DFT results

formula	method	remark	standard deviation over sites of the effective correlation energy U [eV]
substitutional nitrogen impurity (N_O) in amorphous In-Ga-Zn-O of composition In:Ga:Zn = 3:2:1	HSE06	a learned potential made the glass; not checked against measurements, and a related check on crystals missed; a single hole may be bound too weakly	0.31
nitrogen incorporated in place of oxygen in an amorphous In-Ga-O network (In-to-Ga ratio of 1 to 1)	HISS	a learned potential made the glass; not checked against measurements, and a related check on crystals missed; a single hole may be bound too weakly	0.70
oxygen interstitial defect in amorphous In-Ga-Zn oxide of metal composition In:Ga:Zn = 4:1:1	HSE06 (relaxed in HSE06)	a learned potential made the glass; not checked against measurements, and a related check on crystals missed	0.41
interstitial O in amorphous In-Ga-O with an In/Ga atomic ratio of 1/5	HSE06 (relaxed in HSE06)	a learned potential made the glass; not checked against measurements, and a related check on crystals missed	0.29